Calculated properties

When the reaction [C6H6N]* + InMe3 → Me* + [C6H6N]InMe2 (InMe3 = trimethylindium) at a full inhibitor layer of aniline (bound by aniline + OH* → C6H6N* + H2O; 4.2 per nm²), less one molecule per cell, on amorphous HfO$_2$ surface with an OH density of 6.7 nm⁻² (1.19 nm² surface unit cell, gas-phase pressure of 10 Pa) is calculated with transition-state theory on HSE06-D3(BJ)//r²SCAN+rVV10 (remark: not checked against measurements; from a constrained structure, not a true saddle; one patch of a glass that a learned potential made; the products lie above the transition state; with estimated vibrations), the log10 of the rate constant of the reaction from the adsorbed state in s⁻¹ (250 °C) is -1.1.